1. rutile germania in P42/mnm, substitutional chromium impurity at the germanium site, lowest formation energy configuration for each q: r2SCAN meta-GGA (remark: the supercell may bias an open shell's anisotropy; not checked against measurements) P_min (q = +1, EF at VBM), lowest principal value of the elastic dipole tensor Pij (P > 0 for expansion) -2.0 eV, middle principal elastic dipole moment at charge +1, Fermi level at VBM (sign convention: positive expands the crystal) 0.5 eV, maximum principal elastic dipole, charge +1, EF − E_VBM = 0 (positive for expansion) 1.8 eV
2. hydroxylated α-cristobalite SiO2(101) (single silanols, 4.9 OH/nm²), band of the Si-O stretch of O bonded to Al and Si (mixed with the Al-O stretch of O bonded to Al and Si; one mode per cell) at the reacting site after the step O-SiMe3* + AlCl3 → O-AlCl2* + SiMe3Cl (earlier: SiMe3(NMe2) binds at O-H and loses NMe2 as HNMe2), supercell cross-section 1.6 nm²: r2SCAN+rVV10 (remark: the product may have lower forms) average bond length for the stretching mode 1.598 Å, Cartesian interatomic force constant along the bond 29.4 eV/Å², proportion of the band due to the named motion 57 %
3. a-Ga-Zn-O (cation ratio Ga:Zn = 1:5), Zn atom (bonded to 4 O; 3.91 Å from the defect) at an O vacancy (charge 0; the missing O was bonded to 1 Ga and 3 Zn; nearest metals Zn at 1.5 Å, Zn at 1.6 Å, Zn at 1.6 Å, Ga at 2.6 Å and Zn at 3.2 Å): HSE06 on r2SCAN geometries (remark: such values missed their lab check; a learned potential made the glass) C_Q(⁶⁷Zn) -20.4 MHz
4. heavily O-doped InN (P6₃mc) at a doping level of 8.9×10²⁰ cm⁻³ (2.78% of N replaced), neutral dopants arranged periodically, fixed undoped r2SCAN cell, without spin-orbit interaction: TASK on r2SCAN geometries (remark: the same calculation in HSE06 missed its lab check) rigid-band optical mass m*_opt along c of the undoped crystal at matched electron density 0.367 m_e, free-carrier optical mass for light polarized perpendicular to c (rigid-band host, equal electron concentration) 0.403 m_e
5. RhSi (rhodium silicide) in Pnma, chlorine interstitial, most stable configuration, Cl on the site of a displaced Si atom, 4 Rh and 3 Si neighboring Cl, host Si left off lattice positions: r2SCAN meta-GGA smallest ħω of the three localized Cl modes in a rigid host lattice 16 meV, second-lowest of the three local vibrational mode energies of Cl (host atoms fixed) 38 meV, vibrational quantum hν of Cl in a rigid host (stiffest of three modes) 48 meV
6. rutile tin dioxide in P42/mnm, substitutional gold impurity at the tin site, total spin moment of 0 μB in the +1 charge state and 1 μB in the 0 charge state: r2SCAN meta-GGA configuration-coordinate difference ΔQ between the q = +1 and q = 0 equilibrium geometries 1.69 amu^½ Å, ΔR_max between charge states +1 and 0 0.19 Å
7. cubic gallium arsenide, complex formed by a substitutional tin impurity at the gallium site and a substitutional magnesium impurity at the gallium site, charge 0, atom: Sn with 4 As at 2.57 to 2.61 Å, part of the defect: PBEsol ΔSCF on r2SCAN geometries (remark: such values missed their lab check, which had only other elements; one k-point can split like atoms by about 0.3 eV) Sn 3d BE shift referenced to the tin-on-gallium defect with charge +1 -0.24 eV
8. amorphous In-Ga-Zn-O (In:Ga:Zn = 3:2:1), O atom (bonded to 3 In and 1 Zn; 3.35 Å from the defect) at interstitial H (charge +1; as a hydroxyl; nearest metals In at 2.3 Å, In at 2.5 Å, In at 2.6 Å, Zn at 2.7 Å and In at 2.8 Å): r2SCAN meta-GGA (remark: such values missed their lab check; a learned potential made the glass; the sign means little, as η is near 1) ¹⁷O NMR quadrupolar coupling parameter C_Q 2.50 MHz, EFG tensor asymmetry 0.94
9. In2O3 in the amorphous phase, O atom (bonded to 4 In; 2.48 Å from the defect) at an O vacancy holding one H (charge -1; as H on metal; the missing O was bonded to 3 In; nearest metals In at 1.7 Å, In at 1.9 Å, In at 2.2 Å, In at 3.3 Å and In at 3.7 Å): r2SCAN meta-GGA (remark: such values missed their lab check; a learned potential made the glass; the structure isn't a minimum in HSE06; it may ionize in a larger cell; metals trap two of the electrons, and in HSE06 such forms are almost never as stable as charge +1) ¹⁷O NMR quadrupolar coupling parameter C_Q 0.81 MHz, EFG tensor asymmetry 0.05
10. monoclinic hafnia in P21/c, complex formed by a substitutional titanium impurity at the hafnium site and a substitutional carbon impurity at the oxygen site, charge +1, spin 1/2, on the O site with 3 Hf at a mean 2.08 Å, about C1 symmetry, nucleus: Hf with 6 O at 2.03 to 2.24 Å and 1 C at 2.68 Å, 2.68 Å from the atom with the most spin: HSE06 hybrid DFT (remark: this charge is never the stable one) Voronoi spin population of the atom 0.016 electrons, integrated p spin density inside the atomic PAW sphere 0.001 electrons, Nd↑ − Nd↓ in the atom's PAW sphere 0.008 electrons
11. bulk NiCl2 in R-3m, etch reaction NiCl2(s) + 2 NH3(g) → Ni(NH2)2(g) + 2 HCl(g): RPBE//r2SCAN+rVV10 (remark: only r2SCAN+rVV10 has a lab check's verdict; another spin state is close in energy; its electronic state is in doubt) energy of the overall reaction per atom removed 2.75 eV
12. Al3Zr (zirconium trialuminide) in I4/mmm, complex formed by the aluminum vacancy and the nitrogen interstitial, Al vacancy on Wyckoff position 4e, D023 type: PBEsol + defect scattering theory (remark: not checked against measurements) direction-averaged residual resistivity per atomic percent in the dilute limit 36.8 μΩ cm per at.%
13. reaction RuCp2* → Ru(Cp)* + (Cp)* on Ru(0001) precovered with 7.5 CO per nm², cell cross-section 1.59 nm^2: rev-vdW-DF2 (remark: this method missed its lab check on clean surfaces' barriers; DFT didn't follow the whole path) transition-state energy relative to the adsorbed reactant 1.19 eV
14. the gas-phase reaction Rh(Me-amd)(CO)2 + NH3 → Rh(NH2)(CO)2 + HMe-amd, Me-amd: N,N'-dimethylacetamidinato: transition-state theory on ωB97M(2)//PBE0-D3(BJ) (remark: not checked against measurements; the saddle lies below the separated products; the reactants first form a complex; the barrier from the reactants' complex may be much higher) log10 of the pseudo-first-order rate coefficient (s⁻¹) at 400 °C under 100 Pa of the co-reactant -2.0
15. saddle-point configuration for an inward H hop at the (Si,Ti)-terminated Ti5Si3(0001) surface, hydrogen coverage 2.1 nm⁻², connecting the most favorable sites at most 2.15 Å and 2.15–4.3 Å beneath the surface: rev-vdW-DF2 H local-mode frequency, lower of two normal to the migration path, host frozen 1467 1/cm, upper transverse-mode frequency of hydrogen in the rigid-lattice approximation 1472 1/cm
16. reaction Rh(cod)(Cp)* + O* → Rh(cod)* + cyclo[CH(O)CHCHCHCH]* on Rh(211), cod: 1,5-cyclooctadiene: harmonic transition-state theory on rev-vdW-DF2 (remark: this method missed its lab check on barriers; only an estimate, as no saddle converged) log10(k_rev/s⁻¹) at 300 °C, per site at unit coverages -4.1
17. aqueous cleavage of the Si-O bond of Si(OH)2-O in the ring Si(OH)2O(SiH2O) (a cluster model of strained SiO2) by HO2⁻ (keeping its O-O bond), 3 added explicit waters, c(etchant) = 1 mol/L, along the associative path: ωB97M-V/SMD//B3LYP-D4 (remark: this method missed its lab check; another of the molecules may react from a side branch more easily) Gibbs free energy barrier at 25 °C (largest rise from the reactants or any preceding minimum) 35.4 kJ mol⁻¹, base-10 logarithm of the per-bond Eyring rate in s⁻¹ at 25 °C and an etchant concentration of 1 mol L⁻¹ 6.6
18. rhombohedral LAO, V(O)-mediated F(O) diffusion, path: the lowest for long-range travel, charge +1: r2SCAN meta-GGA (remark: rough, as the host's stress is far from linear; a rival form or path lies close; the pair may not be bound; an unconfirmed saddle; not checked against measurements) migration volume (positive if pressure raises the barrier) 6.8 Å3, biaxial strain sensitivity of the activation energy for migration, (001) plane, tension positive -37 meV/%, lowest (signed) strain coefficient of the migration energy among orientations, under uniaxial tension along [100] -50 meV/%, maximum strain derivative of the migration barrier over orientations, uniaxial stress along [100] (tensile strain positive) 24 meV/%
19. cubic diamond (carbon), complex formed by silicon on a lattice site and sulfur on a lattice site, charge -1, spin 1/2, about Cs symmetry, nucleus: C with 3 C at 1.45 to 1.53 Å and 1 S at 1.72 Å, 2.98 Å from the atom with the most spin, mean of 2 alike: r2SCAN on HSE06 geometries (remark: in a test radical the isotropic part was over 25% off the all-electron value) A_iso(¹³C) 5.65 MHz, ¹³C anisotropic hyperfine parameter b (A∥ = a + 2b) 2.19 MHz
20. NiSi (nickel monosilicide) in Pnma, substitutional bismuth impurity at the silicon site, element-rich limits at μi = μi(pure element) or where a vacancy formation energy reaches zero, other compounds neglected: PBEsol on r2SCAN geometries (remark: not checked against measurements) solution energy of Bi under Ni-rich conditions, relative to bulk Bi 1.76 eV, solution energy of Bi under Si-rich conditions, relative to bulk Bi 2.94 eV
21. diamond cubic silicon, complex formed by the chromium interstitial and aluminum on a lattice site, trigonal C_3v center, charge q = 0: RPBE at r2SCAN's lattice d_min(Al–Si) at the defect (64-atom host supercell, 1 k-point) 2.353 Å
22. adsorbed V monomer on ML 1T-HfS2: DFT (PBEsol) (remark: the same calculation in r2SCAN+rVV10 missed its lab check on metal adatoms) atomic adsorption energy with respect to the isolated atom (negative means binding) -4.478 eV
23. acetic acid adsorbed on β-Si3N4(10-10) with 4.5 NH2 and 4.5 NH per nm², coverage 0.76 per nm², intact: RPBE-D3//r2SCAN+rVV10 (remark: not checked against measurements) ΔE_ads (negative means binding) -0.88 eV
24. reaction Al(N(CH3)2)Cl2* → AlCl2* + N(CH3)2* on Al/Cu-terminated η2-CuAl(001) (axes b < c < a): optB88-vdW//rev-vdW-DF2 (remark: this method puts whole depositions too far uphill) reaction energy with each species adsorbed separately 0.62 eV
25. clean (101) face of TiO2 in the anatase structure, C atom (in C2H6N; bonded to 3 H and N; one of 2 alike) of the adsorbed product of the step Ta(NMe2)5 → Ta(NMe2)4* + NMe2*, adsorbate coverage of 0.86 per nm²: r2SCAN ΔSCF on r2SCAN+rVV10 geometries (remark: not checked against measurements; the product may have lower forms) ΔEb C 1s relative to C bonded to 3 H and N in PDMAT vapor -0.05 eV, initial-state part of the C 1s shift (relative to C bonded to 3 H and N in gaseous Ta(NMe2)5) 1.16 eV, final-state (screening) part of the C 1s shift (relative to C bonded to 3 H and N in gaseous Ta(NMe2)5) -1.21 eV
26. gaseous Mg(OH)(hfac), name: (hexafluoroacetylacetonato)(hydroxo)magnesium: binary-encounter-Bethe (BEB) theory on Hartree-Fock orbitals with an ωB97M-V threshold (remark: not checked against measurements) 12 eV total electron ionisation (EI) cross-section 0.193 Å², 15 eV total electron ionisation (EI) cross-section 0.956 Å², 20 eV total electron ionisation (EI) cross-section 2.86 Å², 30 eV total electron ionisation (EI) cross-section 8.17 Å², 50 eV total electron ionisation (EI) cross-section 14.5 Å², 70 eV total electron ionisation (EI) cross-section 17.1 Å²
27. wurtzite aluminum nitride in P63mc, complex formed by a substitutional sulfur impurity at the nitrogen site and a substitutional germanium impurity at the aluminum site, charge +1, spin 1/2, about Cs symmetry, nucleus: S with 3 Al at 2.23 to 2.27 Å and 1 Ge at 2.34 Å, part of the defect, 2.34 Å from the atom with the most spin: HSE06 hybrid DFT (remark: this charge is never the stable one; the isotropic part lacks core polarization) smallest-magnitude principal value of the ³³S hyperfine tensor -0.26 MHz, ³³S A-tensor eigenvalue with the middle absolute value -0.34 MHz, ³³S principal hyperfine coupling constant of largest magnitude -1.27 MHz
28. BN (boron nitride) in F-43m, complex formed by a substitutional silicon impurity at the boron site and a substitutional silicon impurity at the boron site, charge +1, spin 1/2, about C2v symmetry, nucleus: N with 2 B at 1.52 Å and 2 Si at 1.71 Å, 1.71 Å from the atom with the most spin: HSE06 hybrid DFT isotropic part of the nitrogen-14 hyperfine tensor 40.7 MHz, nitrogen-14 anisotropic hyperfine parameter (A∥ − a)/2 4.34 MHz, ¹⁴N nuclear quadrupole coupling constant -0.92 MHz, asymmetry parameter of the electric-field-gradient (EFG) tensor 0.76, Voronoi spin population of the atom 0.090 electrons, local s-channel spin population (PAW-sphere projection) 0.013 electrons
29. a-In-Zn-O (cation ratio In:Zn = 1:5), O atom (bonded to 1 In and 3 Zn; 3.21 Å from the defect) at an O vacancy holding two H (charge +2; as one H on metal and a hydroxyl; the missing O was bonded to 4 Zn; nearest metals Zn at 1.9 Å, Zn at 2.0 Å, Zn at 2.2 Å, Zn at 2.4 Å and Zn at 2.7 Å): HSE06 on r2SCAN geometries (remark: such values missed their lab check; a learned potential made the glass) ¹⁷O NMR quadrupolar coupling parameter C_Q -1.89 MHz
30. a-In-Ga-O (cation ratio In:Ga = 1:5), Ga atom (bonded to 4 O; 2.66 Å from the defect) at an O vacancy holding two H (charge +2; as one H on metal and a hydroxyl; the missing O was bonded to 1 In and 2 Ga; nearest metals Ga at 1.8 Å, Ga at 1.9 Å, In at 2.3 Å, Ga at 3.1 Å and Ga at 3.3 Å): r2SCAN meta-GGA (remark: not checked against measurements; a learned potential made the glass; without the cell's charged background, about 0.2 eV higher per unit of positive charge; with the core hole its sign may differ) initial-state Ga 1s binding energy relative to the average for gallium in the defect-free film 0.32 eV, initial-state Ga 1s core-level binding energy shift relative to the same atom in the defect-free structure 0.09 eV
31. hafnon (hafnium silicate), complex formed by a substitutional phosphorus impurity at the silicon site and a substitutional fluorine impurity at the oxygen site, charge +1, spin 1/2, about Cs symmetry, nucleus: F with 2 Hf at 2.08 to 2.22 Å and 1 O at 2.38 Å, part of the defect, 2.62 Å from the atom with the most spin: HSE06 hybrid DFT (remark: this charge is never the stable one) Voronoi spin population of the atom 0.000 electrons
32. Mo(110), with half a layer of O in threefold hollows (2×1), reaction InMe3 → InMe2* + Me* (dissociative adsorption), 1.12 nm² cell: RPBE//r2SCAN+rVV10 (remark: not checked against measurements) energy of adsorption before reaction, with negative values for bound states 0.37 eV, overall reaction energy, from the separated reactants to the product -0.17 eV, reaction energy at the most stable site found, from separated reactants to product -0.34 eV